Calculated properties

Q: What does revTPSS give for CrP2 (space group C2/m, no. 12)?
A: The mass per unit volume is 5.13 g/cm^3 and the Fermi-level density of states is 0.19 per eV per atom.